First-principles data

| Compound | Symmetry | Functional | Result |
|---|---|---|---|
| CaMgO2 | Pmmn | r²SCAN shifted to the HSE06 gap | n_a(589 nm) 1.81; b-axis refractive index at 589 nm 1.82; refractive index n_c at 589 nm 1.81 |
| Na2Tl3RhF9 | P-3m1 | r²SCAN shifted to the HSE06 gap | ordinary refractive index at 589 nm 1.52; refractive index n_c at 589 nm 1.62 |
| CsK3Na2Bi2 | P3m1 | r²SCAN+rVV10 shifted to the HSE06 gap | ordinary refractive index at 589 nm 3.19; refractive index n_c at 589 nm 3.06 |
| ScInO₃ | R3̄ | r²SCAN shifted to the HSE06 gap | ordinary refractive index at 589 nm 2.05; refractive index n_c at 589 nm 2.00 |